Simulation summary

* As1 B4 In1 P1 Sb3 [#1]: optB86b-vdW theoretical energy gap 0.66 eV